Crystal & Case & Theory & Remark & (+4/+3) charge transition level above the VBM of monolayer WS₂ [eV] & E_CBM(monolayer WS₂) − ε(+4/+3) [eV] & Thermodynamic transition level ε(+4/+3) relative to the valence band maximum of amorphous HfO₂ [eV] & Trap level (+4/+3) below EC of a-HfO₂ [eV] & (+3/+2) charge transition level above the VBM of monolayer WS₂ [eV] & E_CBM(monolayer WS₂) − ε(+3/+2) [eV] \\
\hline
S_O defect near the amorphous HfO₂/1L WS₂ interface & 3.0 Å into the amorphous HfO2 from interface 1, at a site bonded to 3 Hf & HSE06+D3(BJ) & one site in one model; a metastable level; includes a wider rearrangement of the stack; not converged with the cell's size; this method missed its lab check & 1.85 & 0.22 & 3.13 & 2.43 & 0.12 & 1.95 \\